r²SCAN predicts that Cs3AsO4 (R3m) has a ρ of 4.65 g cm⁻³, a signed distance to the hull of all other phases (positive above) of 36 meV atom⁻¹ and a cohesion energy of 3.86 eV atom⁻¹.